First-principles data

- Cs4SnO4 (space group C2/m): LDA (remark: doubtful: it includes the strain energy of another functional's geometry) formation energy -1.7 eV/atom
- ReZrSe4 (space group Cmmm): PBEsol formation energy -0.5 eV/atom
- InGa5AsP5 (space group P3m1): LDA (remark: doubtful: it includes the strain energy of another functional's geometry) formation energy -0.3 eV/atom
- Ca2Ni4AgP3 (space group P-4m2): PBEsol formation energy -0.7 eV/atom
- C4Br4S3 (space group P-1): r2SCAN+rVV10 formation energy 0.1 eV/atom
- V5Se4 (space group I4/m): r2SCAN formation energy -0.7 eV/atom
- C9H3F2NO2S (space group C2/c): r2SCAN+D4 formation energy -0.3 eV/atom
- HfZrVN2 (space group Cm): MACE-MPA-0 (machine-learned potential) formation energy -1.4 eV/atom
- Mg4HfSiO8 (space group P3m1): rSCAN (remark: doubtful: it includes the strain energy of another functional's geometry) formation energy -3.0 eV/atom
- CrAu2 (space group Pnma): PBEsol (remark: not the ground state) formation energy 0.2 eV/atom
- Ti6VCrMn8 (space group I4/mmm): LDA (remark: doubtful: it includes the strain energy of another functional's geometry) formation energy -0.3 eV/atom
- MgAlInSnO6 (space group R3): MACE-MPA-0 (machine-learned potential) formation energy -2.3 eV/atom
- Zr2ZnAl (space group Pmmm): PBEsol formation energy -0.4 eV/atom
- PbTaO3 (space group Pm-3m): HSE06 (remark: doubtful: it includes the strain energy of another functional's geometry) formation energy -2.0 eV/atom
- LaRh6Ge4 (space group P-6m2): r2SCAN formation energy -0.8 eV/atom
- TaW4S9Te (space group R3m): PET-OMat-S (machine-learned potential) (remark: doubtful: it includes the strain energy of another functional's geometry) formation energy -0.8 eV/atom
- Cu2Au2Sn (space group P3m1): r2SCAN formation energy 0.0 eV/atom
- Ta5WCo6 (space group Immm): PBEsol formation energy -0.2 eV/atom
- ordered MoSe1.5Te0.5 (space group R3m): HSE06 (remark: doubtful: it includes the strain energy of another functional's geometry) formation energy -0.6 eV/atom
- NbAuAl (space group P63/mmc): SCAN formation energy -0.5 eV/atom
- Cu2HgGeSe2Te2 (space group Amm2): r2SCAN formation energy -0.2 eV/atom
- Ge2SnS3 (space group P-3m1): r2SCAN formation energy -0.2 eV/atom
- AuLi4 (space group I4/m): BEEF-vdW formation energy -0.3 eV/atom
- Lu2OIBr (space group C2/m): r2SCAN+D3(BJ) formation energy -2.4 eV/atom
- Ga5AlP4As2 (space group Cm): r2SCAN formation energy -0.5 eV/atom
- Cd2SnO4 (space group Fddd): HSE06 (remark: doubtful: it includes the strain energy of another functional's geometry) formation energy -1.2 eV/atom
- Ag6Bi2SC4O16 (space group Fd-3): HSE06 (remark: doubtful: it includes the strain energy of another functional's geometry) formation energy -0.8 eV/atom
- VPd2Au (space group P4/mmm): HSE06 formation energy -0.2 eV/atom
- Sc4TaP5 (space group Immm): HSE06 (remark: doubtful: it includes the strain energy of another functional's geometry) formation energy -1.5 eV/atom
- LuScB2O6 (space group R-3): HSE06 formation energy -3.2 eV/atom
- PbNbS3 (space group Pm-3m): PET-MAD-S 1.6 (machine-learned potential) formation energy -0.7 eV/atom
- Ge2Sn2Se3Te (space group P4mm): r2SCAN formation energy -0.2 eV/atom